When the (123) YCuF4 surface (space group I41/a, No. 88) is calculated with r²SCAN (remark: perhaps lowered by a distortion), the surface energy per unit area is 0.4 J/m².

We ran r²SCAN+rVV10 on BiInO3 (space group Pnma) and found that its shear modulus of elasticity is 62 GPa and its modulus of elasticity in tension is 164 GPa.